DFT results

- Mn<sub>3</sub>Cr<sub>3</sub>W<sub>2</sub>O<sub>16</sub> (P1): r2SCAN+U other spins edge below the valence band top 1.64 eV, other spins edge above the conduction band bottom 0.77 eV
- NiB<sub>12</sub>H<sub>12</sub> (C2/c): r2SCAN+rVV10 other spins edge below the valence band top 0.26 eV, other spins edge above the conduction band bottom 3.70 eV
- TiVMo<sub>2</sub>O<sub>6</sub> (R3): r2SCAN+U other spins edge below the valence band top 0.82 eV, other spins edge above the conduction band bottom 0.21 eV
- monoclinic CsRb2CeF6 (P21/c): r2SCAN+U other spins edge below the valence band top 4.57 eV, other spins edge above the conduction band bottom 0.02 eV
- EuAl<sub>2</sub>O(BO<sub>3</sub>)<sub>2</sub> (R32): DFT (r2SCAN) other spins edge below the valence band top 4.58 eV, other spins edge above the conduction band bottom 0.11 eV
- C<sub>6</sub>H<sub>12</sub>CaMnO<sub>12</sub> (C2/c): r2SCAN+U+rVV10 other spins edge below the valence band top 1.69 eV, other spins edge above the conduction band bottom 0.03 eV
- LaCeBr6 (P-6): r2SCAN+U other spins edge below the valence band top 0.56 eV, other spins edge above the conduction band bottom 0.89 eV
- Cs<sub>3</sub>NaU<sub>3</sub>Se<sub>8</sub> (R-3m): r2SCAN+rVV10 other spins edge below the valence band top 1.02 eV, other spins edge above the conduction band bottom 0.99 eV